{"formula": "La2PrScSe6", "sg": "P2_1/c", "case": "spin-restricted", "xc": "r2SCAN meta-GGA", "V/N [A^3/atom]": 28.3}
{"formula": "ZnAlPO", "sg": "C2/c", "xc": "r²SCAN+rVV10", "V/N [A^3/atom]": 16.4}
{"formula": "Y2Os2O7", "sg": "Fd-3m", "xc": "HSE06 hybrid DFT", "V/N [A^3/atom]": 11.9}
{"formula": "Sn5C", "sg": "P2/m", "xc": "r2SCAN meta-GGA", "V/N [A^3/atom]": 32.1}
{"formula": "Ga2SnO3", "sg": "P-1", "xc": "r²SCAN+rVV10", "V/N [A^3/atom]": 13.3}
{"formula": "Sr2LaScO5", "sg": "Pm", "xc": "r2SCAN meta-GGA", "V/N [A^3/atom]": 15.8}
{"formula": "Ag2Be2SnS5", "sg": "P-3m1", "xc": "r²SCAN+rVV10", "V/N [A^3/atom]": 18.6}
{"formula": "SrCu2RhN3", "sg": "Pm", "xc": "r2SCAN meta-GGA", "V/N [A^3/atom]": 16.8}